Calculated properties

formula  symmetry  case  functional  remark  result
β-Si3N4  -  complex of a C-on-Si substitution and a Ti-on-Si substitution, net spin 0 μB at charge -2 and 1 μB at charge -3, in a metastable form at charge -3  DFT (r2SCAN)  the spin is unsure; such energies were too low in their lab check  vertical defect-to-conduction-band transition energy, initial charge -3 1.14 eV; vertical emission energy for radiative capture of a hole by the defect in charge state -3 3.85 eV
the aqueous cleavage of the Sn-O bond of Sn(OH)3-OZn(OH)(H2O)2 (a cluster model of an oxide of In, Ga, Zn or Sn, such as IGZO or ITO) by H2O2 (keeping its O-O bond)  -  3 further explicit waters, etchant at 1 mol/L, an alternative to the lowest path found, a path on which the metal first binds the new group  ωB97M-V/C-PCM//B3LYP-D4  this method missed its lab check; the metal has fewer neighbors than in many solids, so may react far more easily than its film; the metal may hold too few waters; ωB97M-V's barriers on metals are below measured ones; forms with a further bridge, which can be much lower, were left out  ΔG‡ at 25 °C (maximum rise in G from the reactants or any prior minimum) 48.6 kJ mol⁻¹
carbon on the oxygen site near the interface of a-SiO2 on a-InGaZnO4  -  6.4 Å into the amorphous InGaZnO4 from interface 2  hybrid DFT (HSE06)  one site in one model; one charge is only metastable; the glass itself may hold the carrier; includes a wider rearrangement of the stack; an unsure charge correction; this method missed its lab check  Et − Ev (+4/+2), a-InGaZnO4 2.89 eV
Al6Re  Cmcm  interstitial N next to a vacancy of Al, vacancy on the 8f Al site, in another hole beside the vacant site  DFT (r2SCAN)  not checked against measurements  formation energy relative to that of another arrangement of the same pair -0.39 eV; defect formation energy relative to the lowest-energy N site at the Al-rich limit where a native defect becomes spontaneous 1.44 eV; defect formation energy relative to the lowest-energy N site at the Re-rich limit where a native defect becomes spontaneous 0.93 eV; ΔEf relative to the most stable N site (midpoint chemical potentials) 1.15 eV
reaction Al(EtCp)I2* → Al(EtCp)I* + I* on Al-terminated Ni2Al3(10-11)  -  -  r2SCAN+rVV10//rev-vdW-DF2  the same calculation in rev-vdW-DF2 missed its lab check; an adsorbate's ring lies on the surface, and has nearly left its metal  activation energy from the adsorbed reactant 0.06 eV
rhombohedral BaTiO3  -  Ru-on-Ti substitution  r2SCAN with HSE06 band edges  -  q_max (stable charge states) 4 e; lowest stable charge state -2 e
amorphous indium gallium zinc oxide with an atomic ratio of In:Ga:Zn = 1:2:1  -  O atom (bonded to 3 Ga at 1.86 to 1.94 Å), defect-free, quenched sample 8  HSE06 on r2SCAN geometries  such values missed their lab check; a learned potential made the glass  electric quadrupole coupling constant C_Q of the O-17 nucleus 4.68 MHz
amorphous Ga2O3  -  Ga atom (bonded to 5 O at 1.87 to 2.05 Å) (the higher in coupling of 2 such), defect-free, quenched sample 8  HSE06 on r2SCAN geometries  such values missed their lab check; a learned potential made the glass; the sign means little, as η is near 1  gallium-71 quadrupolar coupling C_Q -12.6 MHz
amorphous indium gallium zinc oxide with an atomic ratio of In:Ga:Zn = 5:1:6  -  O atom (neighbours In at 2.05 Å (which has 5 O), In at 2.07 Å (6 O), In at 2.08 Å (5 O)), defect-free, quenched sample 5, 1 eV broadening, energy scale calibrated to ZnO's measured peak  r2SCAN with half a core hole  not checked against measurements; a learned potential made the glass  O K-edge absorption cross section at the 1st of 4 peaks 0.87 Mb; O K-edge XANES peak height (absolute cross section, 2nd of 4 peaks) 0.86 Mb; O K-edge absorption cross section at the 3rd of 4 peaks 0.77 Mb; O K-edge XAS peak cross-section (peak 4 of 4) 0.84 Mb
a-HfO2 with F coverage of 6.7 nm⁻²  -  surface Hf atom (bonded to 5 O and F, and to Cl of the adsorbate; 3.2 Å below the adsorbate-free surface's top heavy atom) beside reacted HCl (split into Cl (on Hf) and H (on O)), coverage 0.84 per nm²  HSE06 ΔSCF on r2SCAN+rVV10 geometries  its lab check passed, but had no case like this; one small patch, and a learned potential made the glass; the surface is metastable, as it has a lower form; its calibration, in a metal, may not carry over; other products may be lower; less sure for a transition metal in a compound  Hf 4f7/2 core-level binding energy (CLBE, from the surface's pre-adsorption vacuum level, aligned to one measured peak) 22.41 eV
unpassivated (110) face of rutile-structured GeO2  -  ordered monolayer of the phosphonic acid C12H27O3P (R-PO(OH)2 → RPO3H* + H*, R = dodecyl, H* on a surface anion)  r2SCAN+rVV10 on rev-vdW-DF2 geometries  not checked against measurements; sensitive to the slab's thickness; a small difference, which magnifies errors; at one density or more, not every molecule is bonded to the surface; at one density or more, a proton has passed between the heads, so the equation gives their average form  reaction energy ΔEr per molecule inserted into the monolayer (from 3.74 to 4.20 molecules/nm², negative if downhill) -1.4 eV
Si₂Ge≡Ge• centre near the SiO2/relaxed Si0.5Ge0.5(001) interface  -  0.5 Å into the Si0.5Ge0.5 from interface 2, total charge 0, reaction: Ge-H + HCl → Ge-Cl + H2  r2SCAN + transition-state theory with a kT/h prefactor  one path at one site in one model; the start differs between HSE06 and r2SCAN; not checked against measurements  log10 of the ZPE-corrected forward rate constant in s⁻¹ at 125 °C 5.7; log10 of the ZPE-corrected forward rate constant in s⁻¹ at 400 °C 8.9
otherwise hydrogen-terminated Si(110) surface  -  band of the Si-H stretch of SiH bonded to three Si (2 modes per cell) beside the reacting site before the step SiH2Cl2(g) → SiHCl2* + H* (at two bonded surface atoms (bare Si and bare Si)), 1.3 nm² cell  r2SCAN+rVV10  -  average interatomic distance in the bonds that stretch 1.496 angstrom; Cartesian harmonic force constant k coupling the two atoms along their bond 15.7 eV/Å²
Rh(acac)(CO)2* → Rh(CH3C(O)CHC(CH2)O)(CO)2* + H* on Rh(211) with a NH precoverage of 7.9 per nm²  -  1.78 nm² cell, acac: acetylacetonate  rev-vdW-DF2  this method missed its lab check on clean surfaces' barriers  activation energy from the adsorbed reactant 1.45 eV; transition-state energy relative to the gas-phase reactant -0.38 eV
fluorinated m-ZrO2(-111), F areal density 18.0 × 10¹⁴ cm⁻²  -  reaction Zr* + 4 F* + 2 SiH4(g) → Zr vacancy + ZrH2F2(g) + 2 SiH3F(g) at a top Zr atom (originally bonded to 6 F; already out on the surface, 6.4 Å from its lattice site), in a rebuilt form of the surface, 1.33 nm² cell  HSE06-D3(BJ)//r2SCAN+rVV10  r2SCAN+rVV10 missed its lab check on which materials etch; the surface has many rebuilt forms, and lower ones may exist; the surface is metastable, as it has a lower form  total reaction energy per atom removed 4.72 eV
hydroxylated hexagonal La2O3(0001), with 10.0 OH per nm²  -  O atom (in C3H7AlO; bonded to C and Al) of the adsorbed product of the step O-H* + O-AlMe(OiPr)* → (O)2Al(OiPr)* + CH4 (earlier: AlMe2(OiPr) monomer binds at O-H and loses Me as CH4), coverage 0.83 per nm²  HSE06 ΔSCF on r2SCAN+rVV10 geometries  its lab check passed, but had no case like this; one of several forms of this termination; the surface is metastable, as it has a lower form; the substrate's O line converged slowly; the product may have lower forms; a little less sure, as it converged slowly  ΔEB(O 1s) relative to the substrate line 2.94 eV
interstitial hydrogen in amorphous tin zinc oxide (Sn:Zn = 1:2)  -  mean over sites  HSE06 (relaxed in HSE06)  a learned potential made the glass; not checked against measurements; the RPA puts such levels lower in energy; some of its traps are shallow in r2SCAN, and may ionise in a larger cell  Ec − ε(+1/-1) -0.49 eV; (+1/-1) charge transition level below the conduction band minimum, after any downhill hop in each charge state -0.51 eV; level depth EC − ε(+1/-1) with charge -1 limited to the hydride form -0.82 eV
t-PbZr0.5Ti0.5O3(001) (space group P4mm) between Ir-terminated IrAl(001) electrodes in short circuit  -  17 cation planes thick, ending in PbO, ordered alloy, CsCl-type IrAl strained to fit the film, abrupt single-domain model  r2SCAN+rVV10  not checked against measurements; the electrode is strained by up to 5.7%  out-of-plane polarisation at the film centre normalised to the bulk value 102 %
zinc blende GaP  -  complex of a Cd-on-Ga substitution and a Zn-on-Ga substitution, in its lowest form at each charge  DFT (r2SCAN)  not checked against measurements  ε(0/-1) − Ev 0.05 eV; rate of change with pressure of ET − EV for the (0/-1) level 1 meV/GPa; pressure coefficient of the (0/-1) transition level relative to the conduction band, as depth below the CBM -20 meV/GPa
aqueous reaction [Ge(OH)5]⁻ + C2H4O3 → [Ge(C2H2O3)(OH)3]⁻ + 2 H2O  -  ligand, in any protonation state: glycolate  PBE0-D3(BJ)/SMD//B3LYP-D4 with 12 explicit outer waters  not checked against measurements, and ωB97M-V/SMD's mean absolute error on binding constants is 2.5 log units  log K value for the reaction at 25 °C 10.8
monoclinic ZrO2  P21/c  Ge on Zr's site next to Ti on Zr's site, charge +1, spin 1/2, about C1 symmetry, nucleus: O with 1 Ti at 2.02 Å, 2 Zr at 2.23 to 2.35 Å and 1 O at 2.30 Å, with the most spin  PBEsol on HSE06 geometries  a lower, rearranged state exists  isotropic part of the ¹⁷O hyperfine tensor -35.8 MHz; uniaxial hyperfine constant b of the oxygen-17 nucleus (A∥ = a + 2b) -86.4 MHz; e²qQ/h for ¹⁷O -7.66 MHz; atomic spin population (Voronoi partitioning) 0.569 electrons
interstitial O atom near the interface of Al2O3 with GaN(0001)  -  3.8 Å into the amorphous Al2O3 from interface 1, the Ga face, (0001), of GaN against Al2O3, bonded to 2 Al + 1 Ga at charge 0, bonded to 2 Al + 1 Ga at charge -2  DFT (r2SCAN)  one site in one model; shallow levels aren't counted; includes a wider rearrangement of the stack; the defect moves or rebonds away from this site  equilibrium charge state with EF = E_VBM of GaN 0.00 e; charge state with the lowest formation energy for EF at the CBM of GaN -2 e
single adsorbed copper atom on a pseudomorphic copper double layer supported on Mo(110)  -  -  r2SCAN+rVV10  not checked against measurements; the search for paths was incomplete; a lower route may have been missed; it may sink or react before it hops; the adatom is partly embedded, or the surface buckles under it; the added element's arrangement is assumed  adatom migration barrier for hopping in the most favourable direction 0.217 eV; activation energy for adatom hopping in the second easiest direction 0.280 eV
short-circuited Pt(111)/wurtzite Al0.67Sc0.33N(0001)/Pt(111) capacitor  -  8 cation planes thick, ordered alloy with zigzag chains of the rarer cation, fcc Pt strained to fit the film, single domain, with In in place of all the outermost cations at its top interface, polarized toward the top interface, at the interface that the polarization points away from  r2SCAN+rVV10  not checked against measurements  height of the first electrode layer above the film's outermost cations 2.59 angstrom; buckling of the first electrode layer 0.38 angstrom; Q_Bader/A of the electrode's nearer half 0.75 e/nm²; mean Bader charge on the outermost nitrogen atoms of the film -1.80 e; furthest extent of the film's nitrogen beyond its last cation layer towards the electrode 0.52 angstrom